When a surface Si atom (bonded to 3 Si, and to F of the adsorbate; 0.3 Å below the adsorbate-free surface's top heavy atom; one of 2 alike) beside reacted octafluorocyclobutane (split into C4F6 (with no bond to the surface) and 2 × F (on Si)) on bare Si(100), with buckled dimers (p(2×2)) (coverage 0.85 per nm²) is calculated with PBEsol ΔSCF on r2SCAN+rVV10 geometries (remark: its lab check passed, but had no case like this; other products may be lower), the Si 2p3/2 core-electron binding energy (CEBE) from the adsorbate-free substrate's vacuum level on a scale anchored to one measured line is 105.24 eV and the ΔBE(Si 2p3/2) vs. the substrate peak is 0.90 eV.
We ran ωB97M-V//ωB97X-D3(BJ) on gaseous InMe2(O2CH) (name: (formato)dimethylindium) and found that its cation relaxation energy (E_relaxed − E_neutral geometry) is -1.00 eV.